DFT results

formula & symmetry & theory & remark & result \\
\hline
Rb$_{2}$MoAs$_{2}$O$_{9}$ & #2 & DFT-r2SCAN & - & ΔE$_{hull}$ 0.0 meV atom⁻¹; cohesive energy (E$_{coh}$) 4.56 eV atom⁻¹; density ρ 3.90 g/cm^3 \\
Sr$_{2}$InGe & #38 & DFT-r2SCAN & - & width of the hyperbolic region 0.42 eV; mean imaginary dielectric constant ε₂ due to interband transitions at wavelengths of 800 to 2500 nm 8.6 \\
KCu(SO$_{4}$)$_{2}$ & #2 & DFT-HSE06 & - & calculated band gap 2.12 eV \\
LiSr$_{2}$B$_{5}$O$_{10}$ & #11 & DFT-HSE06 & - & calculated lowest direct bandgap 7.21 eV; calculated band-gap energy (incl. SOC) 7.02 eV \\
V$_{2}$Co$_{3}$Pt & #65 & DFT-r2SCAN & - & largest sphere-integrated spin magnetisation 1.54 μB \\
CaCu$_{2}$SiS$_{4}$ & #121 & DFT-r2SCAN & - & magnitude of e²qQ/h at the S site 15.4 MHz; highest S NQR frequency 8.47 MHz \\
Y$_{3}$InN$_{2}$ & #194 & DFT-r2SCAN & - & unscreened Drude plasma energy 3.90 eV; lowest unscreened intraband plasma energy over electric-field directions 1.15 eV; lowest-energy plasmon 12.71 eV; −Re(ε)/Im(ε) at a wavelength of 633 nm 0.31; opaque-surface solar absorptance α$_{sol}$ 50 %; luminous transmittance of a 10 nm thick film 48 % \\
Li$_{3}$SrVN$_{3}$ & #148 & DFT-r2SCAN & - & average Bader charge of Li 0.86 e; average Bader charge of Sr 1.48 e; average Bader charge of V 1.46 e; average Bader charge of N -1.84 e \\
ScZr$_{2}$In & #139 & DFT-r2SCAN & - & principal component of the electric field gradient at the scandium site -2.83 ×10²¹ V/m²; Sc-site field-gradient asymmetry parameter 0.00; magnitude of e²qQ/h at the Sc site 15.1 MHz; highest Sc NQR frequency 3.23 MHz; principal component of the electric field gradient at the zirconium site 1.33 ×10²¹ V/m²; Zr-site field-gradient asymmetry parameter 0.00 \\
Y4BiSb2As & P2/m & r²SCAN+rVV10 & - & imaginary dielectric function ε$_{2}$ (interband only) at 3 eV 12; imaginary dielectric function ε$_{2}$ (interband only) at 5 eV 11 \\
V$_{4}$Cr$_{2}$Ga$_{3}$N$_{3}$ & #15 & DFT-r2SCAN & - & free-carrier plasma frequency 2.14 eV; v$_{F}$,rms 1.85 ×10⁵ m/s; ρ$_{0λ}$ product 21.7 ×10⁻¹⁶ Ω m²; ħω_p,min 1.57 eV; maximum plasma energy ħω_p 2.42 eV; figure of merit ρλ along the optimal transport axis 18.3 ×10⁻¹⁶ Ω m² \\
Ca2La2Sb2N & I4/mmm & r²SCAN+rVV10 & - & ratio of absorption cross-section to particle volume for a small sphere suspended in water at wavelengths of 400 to 700 nm 9.8 μm²/μm³; ratio of absorption cross-section to particle volume for a small sphere suspended in water at wavelengths of 700 to 1350 nm 6.5 μm²/μm³ \\
NpSeBr & #59 & r²SCAN+rVV10 & - & hole mass along the b-axis 1.0 m₀ \\
Rb$_{3}$Nd$_{2}$SmO$_{6}$ & #12 & DFT-r2SCAN & - & average Bader charge of Rb 0.80 e; average Bader charge of Nd 2.11 e; average Bader charge of Sm 2.11 e; average Bader charge of O -1.46 e \\
PtAgBi & #216 & DFT-r2SCAN & - & g(E$_{F}$) 0.39 per eV per atom \\
MgMn3C & P4mm & DFT-r2SCAN & metallic, and in good metals electrons carry most of the heat & bulk-to-shear modulus ratio 1.28; speed of longitudinal sound waves 6.20 km s⁻¹; v$_{t}$ 3.83 km s⁻¹; average elastic wave velocity v$_{m}$ 4.23 km s⁻¹; Debye temperature (Θ$_{D}$) 530 K; theoretical minimum κ$_{L}$ 1.4 W m⁻¹ K⁻¹ \\